First-principles data

CoSi2(111) (Si/Co/Si trilayer termination) + 3.6 S/nm² (adsorbed on the bare surface), A = 1.10 nm² per surface cell by r²SCAN+rVV10 (remark: a rebuilt layer, which a real surface needn't reach; from a provisional projection) -> mean S-Si ICOHP (added S bonded to 2 Si) -6.03 eV, mean S-Si bond order ICOBI (added S bonded to 2 Si) 0.87